First-principles data

Within PW91, a neutral missing Mo atom in a sheet of MoReS4 (36-atom cell) is found to have a density of states N(E) averaged over approximately EF ± 0.4 eV of 0.240 states/eV per atom.

the ordered ZnS0.75Se0.25(010) surface (space group Cm, No. 8) (9.8 Å film) was studied in HSE06@PBE, where its calculated band gap equals 3.2 eV.